First-principles data

When a Mn–vacancy defect pair (Mn_Ga–V_Ga) in GaN (charge +1, spin 2, about C1 symmetry, nucleus: Ga with 4 N at 1.93 to 1.94 Å, 4.53 Å from the atom with the most spin) is calculated with r2SCAN on HSE06 geometries (remark: a state with opposed spins is lower; the ground state is unsure; the isotropic part lacks core polarization; in a test radical the isotropic part was over 25% off the all-electron value), the isotropic ⁶⁹Ga hyperfine coupling a is -25.8 MHz and the axial ⁶⁹Ga hyperfine coupling b (A∥ = a + 2b) is -0.26 MHz.